Computed values

crystal  symmetry  functional  result
MgGaMoO4  Imma, no. 74  r2SCAN+U shifted to the HSE06 gap  zero-frequency electronic refractive index 2.07; ε_inf 4.28; optical constant n at 589 nm 2.13; birefringence Δn at long wavelengths 0.106; Δn at 589 nm 0.131; Abbe's number 20
Li3Sc2USe6  C2/m  r2SCAN shifted to the HSE06 gap  zero-frequency electronic refractive index 2.92; ε_inf 8.50; optical constant n at 589 nm 2.24; birefringence Δn at long wavelengths 0.605; Δn at 589 nm 0.553; lowest photon energy with direct absorption coefficient α_dir ≥ 1 μm⁻¹ 0.97 eV
KCr3S3  P63/m  r2SCAN shifted to the HSE06 gap  zero-frequency electronic refractive index 2.65; ε_inf 7.03; optical constant n at 589 nm 3.42; birefringence Δn at long wavelengths 0.440; Δn at 589 nm 1.976; lowest photon energy with direct absorption coefficient α_dir ≥ 1 μm⁻¹ 1.88 eV
UIClF  R3m, no. 160  r2SCAN+rVV10 shifted to the HSE06 gap  zero-frequency electronic refractive index 1.99; ε_inf 3.97; optical constant n at 589 nm 2.07; birefringence Δn at long wavelengths 0.041; Δn at 589 nm 0.083; lowest photon energy with direct absorption coefficient α_dir ≥ 1 μm⁻¹ 2.74 eV
K3Bi3SnO8  R-3m, no. 166  r2SCAN shifted to the HSE06 gap with spin–orbit coupling  zero-frequency electronic refractive index 2.17; ε_inf 4.72; optical constant n at 589 nm 2.30; birefringence Δn at long wavelengths 0.233; Δn at 589 nm 0.269; lowest photon energy with direct absorption coefficient α_dir ≥ 1 μm⁻¹ 3.04 eV
Mn4In4Se5S5  Cm, no. 8  r2SCAN+rVV10 shifted to the HSE06 gap  zero-frequency electronic refractive index 2.61; ε_inf 6.82; optical constant n at 589 nm 2.87; birefringence Δn at long wavelengths 0.163; Δn at 589 nm 0.229; lowest photon energy with direct absorption coefficient α_dir ≥ 1 μm⁻¹ 2.27 eV
BaTi2F10  C2/c  r2SCAN shifted to the HSE06 gap  zero-frequency electronic refractive index 1.62; ε_inf 2.61; optical constant n at 589 nm 1.64; birefringence Δn at long wavelengths 0.036; Δn at 589 nm 0.038; Abbe's number 47
double perovskite Cs2KBiF6  -  r2SCAN shifted to the HSE06 gap with spin–orbit coupling  zero-frequency electronic refractive index 1.57; ε_inf 2.45; optical constant n at 589 nm 1.59; Abbe's number 41; lowest photon energy with direct absorption coefficient α_dir ≥ 1 μm⁻¹ 5.43 eV; calculated absorption onset relative to the band gap 0.09 eV
K3SmF6  P21/c, no. 14  r2SCAN shifted to the HSE06 gap  zero-frequency electronic refractive index 1.40; ε_inf 1.97; optical constant n at 589 nm 1.41; birefringence Δn at long wavelengths 0.007; Δn at 589 nm 0.007; Abbe's number 94
K2TlBiF6  R3  r2SCAN shifted to the HSE06 gap  zero-frequency electronic refractive index 1.62; ε_inf 2.61; optical constant n at 589 nm 1.64; birefringence Δn at long wavelengths 0.006; Δn at 589 nm 0.006; Abbe's number 33
Th3AsN3  R-3, no. 148  r2SCAN shifted to the HSE06 gap  zero-frequency electronic refractive index 2.94; ε_inf 8.65; optical constant n at 589 nm 3.08; birefringence Δn at long wavelengths 0.044; Δn at 589 nm 0.185; lowest photon energy with direct absorption coefficient α_dir ≥ 1 μm⁻¹ 1.10 eV
La2CoHfO6  P21/c, no. 14  r2SCAN+U shifted to the HSE06 gap  zero-frequency electronic refractive index 2.07; ε_inf 4.30; optical constant n at 589 nm 2.11; birefringence Δn at long wavelengths 0.030; Δn at 589 nm 0.031; Abbe's number 39
K2UHfN4  P2/m, no. 10  r2SCAN shifted to the HSE06 gap  zero-frequency electronic refractive index 2.47; ε_inf 6.09; optical constant n at 589 nm 2.66; birefringence Δn at long wavelengths 0.537; Δn at 589 nm 0.698; lowest photon energy with direct absorption coefficient α_dir ≥ 1 μm⁻¹ 2.73 eV
CaYAgSe3  P21/m, no. 11  r2SCAN+rVV10 shifted to the HSE06 gap  zero-frequency electronic refractive index 2.62; ε_inf 6.85; optical constant n at 589 nm 2.88; birefringence Δn at long wavelengths 0.032; Δn at 589 nm 0.078; lowest photon energy with direct absorption coefficient α_dir ≥ 1 μm⁻¹ 2.19 eV
YMg30CoO32  P4/mmm  r2SCAN+U shifted to the HSE06 gap  zero-frequency electronic refractive index 1.75; ε_inf 3.05; optical constant n at 589 nm 1.77; birefringence Δn at long wavelengths 0.002; Δn at 589 nm 0.002; lowest photon energy with direct absorption coefficient α_dir ≥ 1 μm⁻¹ 3.87 eV
ZnCoF4  P21/c, no. 14  r2SCAN+U shifted to the HSE06 gap  zero-frequency electronic refractive index 1.54; ε_inf 2.36; optical constant n at 589 nm 1.55; birefringence Δn at long wavelengths 0.024; Δn at 589 nm 0.024; Abbe's number 68
NiMn2Cl6  C2/m  r2SCAN+U+rVV10 shifted to the HSE06 gap  zero-frequency electronic refractive index 1.84; ε_inf 3.39; optical constant n at 589 nm 1.87; birefringence Δn at long wavelengths 0.056; Δn at 589 nm 0.063; Abbe's number 37
La4CrOSe6  Pmn21, no. 31  r2SCAN shifted to the HSE06 gap  zero-frequency electronic refractive index 2.62; ε_inf 6.88; optical constant n at 589 nm 2.72; birefringence Δn at long wavelengths 0.046; Δn at 589 nm 0.103; lowest photon energy with direct absorption coefficient α_dir ≥ 1 μm⁻¹ 1.86 eV
Ra6ThO8  Fm-3m, no. 225  r2SCAN shifted to the HSE06 gap  zero-frequency electronic refractive index 1.88; ε_inf 3.55; optical constant n at 589 nm 1.92; Abbe's number 31; lowest photon energy with direct absorption coefficient α_dir ≥ 1 μm⁻¹ 4.13 eV; calculated absorption onset relative to the band gap 0.56 eV
FePtPaO6  P-31c, no. 163  r2SCAN+U shifted to the HSE06 gap  zero-frequency electronic refractive index 2.50; ε_inf 6.25; optical constant n at 589 nm 2.67; birefringence Δn at long wavelengths 0.152; Δn at 589 nm 0.154; Abbe's number 10
ordered Mg0.5Cd0.5S  P1, no. 1  r2SCAN shifted to the HSE06 gap  zero-frequency electronic refractive index 2.19; ε_inf 4.80; optical constant n at 589 nm 2.29; birefringence Δn at long wavelengths 0.030; Δn at 589 nm 0.033; Abbe's number 14
SrBiCuOSe2  P21/m, no. 11  r2SCAN shifted to the HSE06 gap with spin–orbit coupling  zero-frequency electronic refractive index 3.06; ε_inf 9.34; optical constant n at 589 nm 3.56; birefringence Δn at long wavelengths 0.892; Δn at 589 nm 1.641; lowest photon energy with direct absorption coefficient α_dir ≥ 1 μm⁻¹ 1.58 eV
K3AgSe2  R-3c, no. 167  r2SCAN+rVV10 shifted to the HSE06 gap  zero-frequency electronic refractive index 1.94; ε_inf 3.75; optical constant n at 589 nm 2.04; birefringence Δn at long wavelengths 0.248; Δn at 589 nm 0.301; Abbe's number 12
Sb3O6TeCl  Cm, no. 8  r2SCAN+rVV10 shifted to the HSE06 gap  zero-frequency electronic refractive index 1.93; ε_inf 3.74; optical constant n at 589 nm 2.00; birefringence Δn at long wavelengths 0.175; Δn at 589 nm 0.200; Abbe's number 21